* Re4NbTa2 in C2/m, monoclinic: DFT (r2SCAN) formation energy -0.22 eV/atom
* CaOsCoC2 in I-4m2: MS-PBEl formation energy 0.19 eV/atom
* GaTaZrC in P-3m1, trigonal: DFT-PBEsol formation energy -0.68 eV/atom
* ScAsSeTe2 in R-3m, rhombohedral: PET-OMat-S (machine-learned potential) (remark: doubtful: it includes the strain energy of another functional's geometry) formation energy -0.69 eV/atom
* C2HgN2Se2 in C2/m, monoclinic: SevenNet-l3i5+D3(BJ) (machine-learned potential) (remark: doubtful: it relaxed to a cell whose proportions differ from the given one's by over 8%) formation energy 0.36 eV/atom
* Al3B5N5As3 in P3m1: rev-vdW-DF2 formation energy -0.13 eV/atom
* Co3WSi5 in I-4m2, tetragonal: AM05 formation energy -0.48 eV/atom
* Ti6ZnBi2 in P-62m: DFT-PBEsol formation energy -0.20 eV/atom
* CuAg2Co2 in I4mm, tetragonal: DFT-PBEsol formation energy 0.17 eV/atom
* Mo2IrCu2Pt3 in Pmm2: DFT (r2SCAN) formation energy -0.13 eV/atom
* Ni5Zn in Cmmm, orthorhombic: optPBE-vdW (remark: doubtful: it includes the strain energy of another functional's geometry) formation energy -0.06 eV/atom
* VZr2NbO8 in Cmm2: SCAN (remark: doubtful: it includes the strain energy of another functional's geometry) formation energy -3.30 eV/atom
* GaAl2Rh3Zr3 in Amm2, orthorhombic: MACE-MPA-0 (machine-learned potential) formation energy -0.86 eV/atom
* NiGa2 in P4/mmm: DFT (LDA) formation energy -0.32 eV/atom
* Cu2Pd3Sr in P6/mmm, hexagonal: PET-OMat-S (machine-learned potential) formation energy -0.39 eV/atom
* Sc2FeAlC in P4/mmm: DFT-PBEsol formation energy -0.48 eV/atom
* AuSbAs in P213, cubic: r2SCAN+SOC formation energy -0.05 eV/atom
* NbBiSr2O6 in C2/m, monoclinic: MACE-MPA-0 (machine-learned potential) formation energy -2.59 eV/atom
* TcK2F6 in P-3m1, trigonal: DFT (LDA) (remark: doubtful: it includes the strain energy of another functional's geometry) formation energy -2.77 eV/atom
* MoNbS4 in P2/m, monoclinic: RPA@r2SCAN formation energy -0.96 eV/atom
* TaTi5 in Amm2, orthorhombic: PET-OMat-S (machine-learned potential) formation energy 0.05 eV/atom
* BiAg2SbO4 in C2, monoclinic: DFT-PBEsol formation energy -0.78 eV/atom
* Ta2Mg4O9 in P3, trigonal: DFT (LDA) (remark: doubtful: it includes the strain energy of another functional's geometry) formation energy -2.95 eV/atom
* B3Al5As3Sb5 in R3m, rhombohedral: DFT-PBEsol formation energy 0.14 eV/atom
* La3Ag4SbO4S4 in I4mm, tetragonal: vdW-DF-cx (remark: doubtful: it includes the strain energy of another functional's geometry) formation energy -1.89 eV/atom
* HgPbSeTe in P3m1, trigonal: PET-MAD-S 1.6 (machine-learned potential) formation energy -0.28 eV/atom
* CdAlZn6Ca8 in Cmmm, orthorhombic: vdW-DF-C09 (remark: doubtful: it includes the strain energy of another functional's geometry) formation energy -0.21 eV/atom
* UCo4In in F-43m: DFT (r2SCAN) (remark: doubtful) formation energy -0.04 eV/atom
* ordered Sn0.25Si0.75AsS in P1, triclinic: rev-vdW-DF2 formation energy -0.29 eV/atom
* Sn2CdCu3O6 in P4mm, tetragonal: r2SCAN+rVV10 formation energy -0.91 eV/atom
* Co2CaAsP in I4mm, tetragonal: AM05 (remark: doubtful: it includes the strain energy of another functional's geometry) formation energy -0.78 eV/atom
* SnCuSb in F-43m, cubic: hybrid DFT (HSE06) formation energy 0.06 eV/atom